single W_Si defect in the first atomic layer of Ti₅Si₃(0001) (Si/Ti termination); rev-vdW-DF2; height of W above the clean surface's top atoms: -0.03 Å; displacement of W from the lattice site: 0.03 Å; distance from W to the nearest Ti: 2.49 Å; distance from W to the nearest Si: 2.95 Å; Bader charge of W: -1.23 e; largest displacement of a host atom: 0.25 Å